When tetragonal Co3Fe2Mn2Ni (P4/mmm) is calculated with r²SCAN, the ρ_calc is 8.07 g/cm3, the energy relative to competing phases is -11 meV per atom, the crystal binding energy relative to isolated atoms is 4.58 eV/atom and the Fermi-level density of states is 0.15 per eV per atom.